First-principles data

Task: estimate the PBEsol result for Zn2Ir3Fe [Cmmm].
Answer: total magnetic moment per atom 0.64 Bohr magnetons per atom

Q: What does MS-PBEl give for the (101) surface of Zr4VN4 [I4/m] (7.6 Å film)?
A: The calculated band gap is 0.00 eV.

Q: What does OFR2 give for the Hf_Nb defect in AuRhNb6 [Pm-3] (1 out of 24)?
A: The DOS within ~0.4 eV of EF is 0.981 states/eV per atom.

Q: What does r²SCAN give for Ti2WMoC3 [P1]?
A: The DOS within ~0.4 eV of EF is 0.348 states/eV per atom.

Task: estimate the r²SCAN+D3(BJ)-ATM result for Ga3In3P2As4 [P3m1].
Answer: calculated widest gap in the density of states around EF 0.508 eV and calculated HOMO-LUMO gap 0.508 eV

Task: estimate the r²SCAN+D3(BJ) result for the V_Se^{×} defect (next to 6 Sc) in ScSbSeTe2 [C2/m] (pure-element reservoirs, 30-atom supercell).
Answer: ΔEf 4.61 eV

Task: estimate the GAM result for Cd substituting for Al in HfRh4Zn2Al [P4/mmm] (1 in 4).
Answer: DOS within ~0.4 eV of EF 0.275 states/eV per atom

Q: What does PBEsol give for InPd2Sr5 [Fmmm]?
A: The DOS within ~0.4 eV of EF is 0.575 states/eV per atom.